| Compound | Space group | Case | Theory | Result |
|---|---|---|---|---|
| Si2HCl5 | P21/c | at 1.5 GPa | HSEsol | calculated lowest direct bandgap 5.818 eV; m_h* (harmonic average over directions) 2.267 m_e |
| Cd4HgS4Te | Cm, no. 8 | ε_biax = -0.8% in the (001) plane | HSE06 | calculated lowest direct bandgap 0.992 eV; strain energy 0.837 meV atom⁻¹; mean in-plane stress (negative in compression) -0.515 GPa |